DFT results

| Crystal | Space group | System | Functional | Remark | Result |
|---|---|---|---|---|---|
| BaAg4As2 | P42/mnm | (001) surface, 10.7 Å film | HISS | - | calculated band gap E_g 0.00 eV |
| tetragonal Ti2WAgAl8 | P4mm, #99 | Cd(Al) defect (next to 8 Al and 4 W), 1-in-16 replacement | DFT-PBEsol | - | DOS near E_F (about ±0.4 eV) 0.557 states/eV per atom; largest single-site spin moment (m_max) 0.000 μ_B |
| V2CuGa | P21/m | - | DFT (LDA) | - | DOS near E_F (about ±0.2 eV) 0.656 states/eV per atom |
| monoclinic ordered InP0.6Sb0.4 | C2, #5 | neutral V(In) defect (site 2 of 3), 30 atoms/cell | hybrid DFT (HSE06) | - | calculated electronic gap between occupied and empty levels 0.000 eV |
| m-ZrO2 | - | Ru(Zr) defect, Ru doping level: 25% | OFR2 | - | total spin moment m_s of the cell 2 μ_B; largest single-site spin moment (m_max) 1.441 μ_B |
| NdTeCl | - | (001) surface slab, thickness ≈ 8 Å, Se substituted for the outermost Te | hybrid DFT (HSE06) | - | largest single-site spin moment (m_max) 2.875 μ_B |
| tetragonal La3RhSe2(110) | I4/mmm, #139 | 12.1 Å thick film | DFT-PBEsol | - | DOS near E_F (about ±0.2 eV) 0.849 states/eV per atom |
| orthorhombic MnAl2(010) | Fddd, #70 | 3.9 Å thick film | DFT (LDA) | - | work function Φ 4.55 eV |
| Nb2AlC MAX phase | P63/mmc | Pt substituting for Al, 1 in 8 | BEEF-vdW | doubtful: it includes the strain energy of another functional's geometry | substitution energy 0.18 eV |
| FePt2Ni6 | C2/m | (001) surface, 14.4 Å film | DFT-PBEsol | - | E_surf 2.60 J m⁻² |
| tetragonal ordered AlAs0.2Sb0.8 | I-4, #82 | neutral V(Al) defect (next to 4 Sb), 40 atoms/cell | DFT (r2SCAN) | - | average outward movement of the atoms coordinating the defect site -0.247 Å; maximum atomic displacement in the host lattice 0.258 Å |
| ScTi2Co3 | P4/mmm | - | OFR2 | - | calculated band gap E_g 0.00 eV |
| orthorhombic TaW2Mo(010) | Imm2, #44 | 9.0 Å thick film | vdW-DF3-opt1 | - | work function Φ 4.86 eV |
| monoclinic PdGeBi(100) | C2/m, #12 | 17.5 Å thick film | DFT (r2SCAN) | - | DOS near E_F (about ±0.2 eV) 0.366 states/eV per atom |
| Nb2Pt2Ag3Pd5 | Cm | - | DFT (r2SCAN) | - | formation energy per atom -0.29 eV atom⁻¹ |
| trigonal Ta3MoGa2C2(11-20) | P3m1, #156 | 6.2 Å thick film | vdW-DF3-opt1 | - | DOS near E_F (about ±0.2 eV) 0.611 states/eV per atom |